With r2SCAN+D4, we obtain for KAgO2 (C2/c) (+1.5% biaxial strain in the (001) plane, other dimensions held) (remark: without LO-TO splitting) a highest Γ-point phonon frequency of 594 1/cm. With B1WC, we obtain for Al1 Ga1 In1 N3 (#156) (biaxial ε_∥ = -1%, (11-20) plane) a computed band gap of 1.94 eV.